Simulation summary

Task: estimate the DD-PBE0 on HSE06 geometries result for an interstitial Co atom (Co_i) in gallium nitride (GaN) (charge +2, spin 3/2, about C3v symmetry, nucleus: Ga with 4 N at 1.93 to 2.00 Å, 4.04 Å from the atom with the most spin, mean of 3 alike).
Answer: ⁶⁹Ga quadrupolar coupling constant CQ 15.9 MHz and site spin magnetisation (Voronoi-cell integration) 0.005 electrons